Computed values

r²SCAN predicts that Y2IrB6 (Pbam) has a DOS at the Fermi level (SOC included) of 0.26 per eV per atom and a spin-orbit-corrected cohesive energy E_coh of 6.43 eV atom⁻¹.
r²SCAN gives Ti8Nb2CrSb5 (I422) a DOS at the Fermi level (SOC included) of 0.80 per eV per atom.
r²SCAN predicts that Au6Sn2Si (P21/c) has a DOS at the Fermi level (SOC included) of 0.37 per eV per atom.
r²SCAN gives SrMg2PtGa (I4mm) a DOS at the Fermi level (SOC included) of 0.49 per eV per atom.
r²SCAN predicts that Ca3Pt3Ga8 (Immm) has a DOS at the Fermi level (SOC included) of 0.31 per eV per atom.
r²SCAN gives Pt2As (C2/m) a DOS at the Fermi level (SOC included) of 0.43 per eV per atom.
r²SCAN gives MgHfPd2Cu2Al2 (P-4m2) a DOS at the Fermi level (SOC included) of 0.38 per eV per atom.
r²SCAN gives ScHfSi4 (Amm2) a DOS at the Fermi level (SOC included) of 0.25 per eV per atom and a spin-orbit-corrected cohesive energy E_coh of 5.32 eV atom⁻¹.
r²SCAN+U predicts that PbCoTc2O8 (C2/m) has a DOS at the Fermi level (SOC included) of 0.41 per eV per atom.
r²SCAN+rVV10 gives Sr3Pd2Sb4 (C2/m) a DOS at the Fermi level (SOC included) of 0.45 per eV per atom.
r²SCAN gives HfRhAu (P4/nmm) a DOS at the Fermi level (SOC included) of 0.55 per eV per atom.
r²SCAN gives Y4Ag2AuGa (R-3m) a DOS at the Fermi level (SOC included) of 0.61 per eV per atom.
r²SCAN gives TaFe3Ni12 (P4/mmm) a DOS at the Fermi level (SOC included) of 0.55 per eV per atom and a spin-orbit-corrected cohesive energy E_coh of 4.92 eV atom⁻¹.
r²SCAN gives CuGaSn (F-43m) a DOS at the Fermi level (SOC included) of 0.33 per eV per atom.
r²SCAN predicts that Heusler Fe2TiSn (Fm-3m) has a DOS at the Fermi level (SOC included) of 0.55 per eV per atom.
r²SCAN predicts that CePdSbH (P3m1) has a DOS at the Fermi level (SOC included) of 0.51 per eV per atom.